First-principles data

DFT (PBEsol) run on Ag2CoCu (space group #156), point defect Cd_Cu (next to 3 Ag, 3 Co and 6 Cu), x_Cd = 8.33% (remark: doubtful: the cells may differ in a second way, such as a distortion that only some of them made, so their differences needn't come from the stated change) finished: density of electronic states g(E) within roughly 0.4 eV on either side of the Fermi level = 0.610 states/eV per atom, degree of spin polarisation around EF = -46.79 %, total spin moment per cell = 20.75 μB
r²SCAN+rVV10 run on F2OV (space group #34) finished: largest local magnetic moment (spin contribution) = 0.816 μB
SCAN+rVV10 run on Ag4CaLaSi4 (space group #123), point defect Sb_Si (site 1 of 2), 1 out of 16 finished: density of electronic states g(E) within roughly 0.4 eV on either side of the Fermi level = 0.256 states/eV per atom
r²SCAN-L run on YScAuAg (space group P4mm) (remark: doubtful: it includes the strain energy of another functional's geometry) finished: formation enthalpy = -0.52 eV atom⁻¹